Computed values

GaAl3N3P in P3m1, (11-20) surface, 5.0 Å film
functional: r2SCAN
remark: doubtful: it includes the strain energy of another functional's geometry
surface energy per unit area: 1.30 J/m²

rutile MgF2 in P42/mnm, no. 136, (100)-oriented surface, 9.4 Å slab
functional: SevenNet-0 (machine-learned potential)
surface energy per unit area: 0.67 J/m²

hcp Ru in P63/mmc, no. 194, (0001)-oriented surface, 10.7 Å slab
functional: PBE
surface energy per unit area: 2.64 J/m²

ordered Mg0.2Zn0.8Te in R3m, no. 160, (11-20)-oriented surface, 8.8 Å slab
functional: RPBE
remark: doubtful: it includes the strain energy of another functional's geometry
surface energy per unit area: 0.19 J/m²

Ni2CoMn in Pmmm, no. 47, (110)-oriented surface, 3.9 Å slab
functional: LDA
remark: not the ground state
surface energy per unit area: 2.65 J/m²

ScAlN2 in Pmmn, (010) surface, 4.4 Å film
functional: PET-OMat-S (machine-learned potential)
surface energy per unit area: 0.96 J/m²

wurtzite CdS in P63mc, (10-10) surface, 7.3 Å film
functional: PBE+D3
remark: doubtful: it includes the strain energy of another functional's geometry
surface energy per unit area: 0.48 J/m²

rutile VO2 in P42/mnm, no. 136, (100)-oriented surface, 9.1 Å slab
functional: MACE-MPA-0 (machine-learned potential)
surface energy per unit area: 0.78 J/m²

beta-Co, (001)-oriented surface, 3.5 Å slab
functional: RPBE
remark: doubtful: it includes the strain energy of another functional's geometry
surface energy per unit area: 3.18 J/m²
lab value: Co (Fm-3m): mean surface energy = 1.95 J/m² (solid at melting point)

MgHf in P-6m2, no. 187, (11-20)-oriented surface, 7.6 Å slab
functional: PET-OMat-S (machine-learned potential)
surface energy per unit area: 1.20 J/m²

TiMoCoAu in P4mm, (110) surface, 6.7 Å film
functional: PBE
surface energy per unit area: 1.79 J/m²

PtCdPb in F-43m, (110) surface, 6.9 Å film
functional: MACE-MPA-0 (machine-learned potential)
surface energy per unit area: 0.53 J/m²

TiSi in Cmmm, no. 65, (010)-oriented surface, 6.3 Å slab
functional: MACE-MPA-0 (machine-learned potential)
surface energy per unit area: 1.18 J/m²

PdPtGeSi in P21/m, no. 11, (010)-oriented surface, 5.4 Å slab
functional: PBEsol
surface energy per unit area: 1.48 J/m²

NiIrSi2 in Pmc21, no. 26, (010)-oriented surface, 17.9 Å slab
functional: PET-OMat-S (machine-learned potential)
surface energy per unit area: 2.56 J/m²

cubic BAs, (110)-oriented surface, 8.5 Å slab
functional: PET-OMat-S+D3(BJ) (machine-learned potential)
surface energy per unit area: 1.90 J/m²

MnCdTe2 in P3m1, no. 156, (11-20)-oriented surface, 4.5 Å slab
functional: MACE-MPA-0 (machine-learned potential)
remark: not the ground state
surface energy per unit area: 0.23 J/m²

zinc-blende BSb, (110)-oriented surface, 5.5 Å slab
functional: r2SCAN+D3(BJ)
surface energy per unit area: 1.52 J/m²

TiCs2PCl in P-6m2, no. 187, (11-20)-oriented surface, 8.5 Å slab
functional: PBEsol
surface energy per unit area: -0.05 J/m²

K4ZnP2 in R-3m, (11-20) surface, 14.2 Å film
functional: MACE-MPA-0 (machine-learned potential)
surface energy per unit area: 0.30 J/m²

Al4Sr in I4/mmm, no. 139, (100)-oriented surface, 11.0 Å slab
functional: r2SCAN+D4
remark: doubtful: it includes the strain energy of another functional's geometry
surface energy per unit area: 0.94 J/m²

Ni2CeGe2 in I4/mmm, no. 139, (100)-oriented surface, 6.1 Å slab
functional: PBEsol
surface energy per unit area: 1.70 J/m²

TaTi in Cmmm, no. 65, (010)-oriented surface, 13.9 Å slab
functional: vdW-DF-cx
remark: doubtful: it includes the strain energy of another functional's geometry
surface energy per unit area: 2.39 J/m²

PdNiGe2 in Pmn21, (100) surface, 3.5 Å film
functional: PET-OMat-S (machine-learned potential)
surface energy per unit area: 0.92 J/m²